r²SCAN run on Ni4CuSb [C2/m, monoclinic] finished: elastic constant (C46) = -0.9 GPa
r²SCAN run on Mg6Rh5Ag [Cmmm, orthorhombic] finished: elastic constant (C11) = 205 GPa, elastic constant (C12) = 59.9 GPa, elastic constant (C13) = 89.1 GPa, elastic constant (C22) = 204 GPa, elastic constant (C23) = 89.1 GPa, elastic constant (C33) = 171 GPa
r²SCAN run on NbV5Mo4 [P4/mmm] finished: elastic constant (C11) = 359 GPa, elastic constant (C12) = 155 GPa, elastic constant (C13) = 155 GPa, elastic constant (C33) = 338 GPa, elastic constant (C44) = 25.4 GPa, elastic constant (C66) = 23.1 GPa
r²SCAN run on Mo2RhB2 [Immm, orthorhombic] finished: elastic constant (C11) = 519 GPa, elastic constant (C12) = 217 GPa, elastic constant (C13) = 238 GPa, elastic constant (C22) = 581 GPa, elastic constant (C23) = 130 GPa, elastic constant (C33) = 526 GPa
r²SCAN run on BaSn2 [P-3m1, trigonal] finished: elastic constant (C11) = 75.1 GPa, elastic constant (C12) = 23.5 GPa, elastic constant (C13) = 23.5 GPa, elastic constant (C33) = 48.2 GPa, elastic constant (C44) = 29.5 GPa, elastic constant (C14) = -15.0 GPa
r2SCAN+U run on tetragonal CeNbO4 (remark: elastically unstable) finished: elastic constant (C11) = 205 GPa, elastic constant (C12) = 124 GPa, elastic constant (C13) = 70.9 GPa, elastic constant (C33) = 169 GPa, elastic constant (C44) = 34.7 GPa, elastic constant (C66) = 30.1 GPa
r²SCAN run on L12 HfPt3 [Pm-3m] finished: elastic constant (C11) = 379 GPa, elastic constant (C12) = 188 GPa, elastic constant (C44) = 138 GPa
r²SCAN run on HfRhPdAu [Pmmm, orthorhombic] finished: elastic constant (C11) = 299 GPa, elastic constant (C12) = 167 GPa, elastic constant (C13) = 159 GPa, elastic constant (C22) = 301 GPa, elastic constant (C23) = 153 GPa, elastic constant (C33) = 293 GPa